Na$_2$MgSiO$_4$ (Pna2$_1$, No. 33)
functional: r2SCAN
mean Bader charge (Na): 0.87 e
mean Bader charge (Mg): 1.74 e
mean Bader charge (Si): 3.30 e
mean Bader charge (O): -1.70 e

TiV2W (Fm-3m)
functional: r2SCAN
mean Bader charge (Ti): 1.07 e
mean Bader charge (V): 0.38 e
mean Bader charge (W): -1.83 e

CaAgSeF (P4/nmm)
functional: r2SCAN
mean Bader charge (Ag): 0.25 e
mean Bader charge (Ca): 1.62 e
mean Bader charge (Se): -1.01 e
mean Bader charge (F): -0.86 e

MgTi5O10 (P21/m)
functional: r2SCAN+U
mean Bader charge (Mg): 1.77 e
mean Bader charge (Ti): 2.26 e
mean Bader charge (O): -1.31 e

GdMo$_5$O$_8$ (P2$_1$/c, No. 14)
functional: r2SCAN+U
mean Bader charge (Gd): 2.22 e
mean Bader charge (Mo): 1.58 e
mean Bader charge (O): -1.26 e

Ca$_2$Au$_2$Zn (Immm, No. 71)
functional: r2SCAN
mean Bader charge (Ca): 1.39 e
mean Bader charge (Au): -1.35 e
mean Bader charge (Zn): -0.09 e

CeZn2 (Imma)
functional: r2SCAN
mean Bader charge (Ce): 1.27 e
mean Bader charge (Zn): -0.63 e

MgPd$_2$Ga$_8$ (C2/m, No. 12)
functional: r2SCAN
mean Bader charge (Mg): 1.56 e
mean Bader charge (Pd): -0.95 e
mean Bader charge (Ga): 0.04 e

Th3P4-type Ce$_3$S$_4$
functional: r2SCAN
mean Bader charge (Ce): 1.76 e
mean Bader charge (S): -1.32 e

metallic lead (Pb) (Fm-3m, No. 225)
functional: r2SCAN
mean Bader charge (Pb): 0.00 e

NaLiBaGeS$_4$ (I-4, No. 82)
functional: r2SCAN
mean Bader charge (Na): 0.85 e
mean Bader charge (Li): 0.89 e
mean Bader charge (Ba): 1.52 e
mean Bader charge (Ge): 1.45 e
mean Bader charge (S): -1.18 e

MnBe$_2$ (P6$_3$/mmc, No. 194)
functional: r2SCAN
mean Bader charge (Mn): -0.11 e

YScCu2 (Amm2)
functional: r2SCAN
mean Bader charge (Y): 1.51 e
mean Bader charge (Sc): 1.46 e
mean Bader charge (Cu): -1.48 e

K$_4$CuNi$_3$F$_{12}$ (I4/mmm, No. 139)
functional: r2SCAN+U
mean Bader charge (K): 0.90 e
mean Bader charge (Cu): 1.45 e
mean Bader charge (Ni): 1.49 e
mean Bader charge (F): -0.79 e

La$_3$PdPt$_2$ (R-3c, No. 167)
functional: r2SCAN
mean Bader charge (La): 1.44 e
mean Bader charge (Pd): -1.15 e
mean Bader charge (Pt): -1.58 e

Cu$_2$Mg$_3$(AsO$_4$)$_3$ (C2/c, No. 15)
functional: r2SCAN+U
mean Bader charge (Cu): 0.93 e
mean Bader charge (Mg): 1.78 e
mean Bader charge (As): 2.86 e
mean Bader charge (O): -1.32 e

Nd$_3$Co$_{11}$B$_4$ (P6/mmm, No. 191)
functional: r2SCAN
mean Bader charge (Nd): 1.42 e
mean Bader charge (Co): -0.20 e
mean Bader charge (B): -0.52 e

In$_2$AlSb$_3$ (I-4m2, No. 119)
functional: r2SCAN+rVV10
mean Bader charge (In): 0.53 e
mean Bader charge (Al): 1.77 e
mean Bader charge (Sb): -0.94 e

Ca3SnI8 (R-3m)
functional: r2SCAN+rVV10
mean Bader charge (Ca): 1.52 e
mean Bader charge (Sn): 0.97 e
mean Bader charge (I): -0.69 e

Sc$_2$RhAu$_6$ (C2/m, No. 12)
functional: r2SCAN
mean Bader charge (Sc): 1.69 e
mean Bader charge (Rh): -0.49 e
mean Bader charge (Au): -0.48 e

SrThP2S8 (P42/mbc)
functional: r2SCAN+rVV10
mean Bader charge (Sr): 1.59 e
mean Bader charge (Th): 2.40 e
mean Bader charge (P): 1.64 e
mean Bader charge (S): -0.91 e

Pd$_7$Au$_2$ (P-31m, No. 162)
functional: r2SCAN
mean Bader charge (Pd): 0.03 e
mean Bader charge (Au): -0.10 e

Sr3Pd4Ge2 (C2/m)
functional: r2SCAN
mean Bader charge (Sr): 1.38 e
mean Bader charge (Pd): -0.89 e
mean Bader charge (Ge): -0.29 e

La3Pd4In2 (C2/m)
functional: r2SCAN
mean Bader charge (La): 1.44 e
mean Bader charge (Pd): -1.02 e
mean Bader charge (In): -0.11 e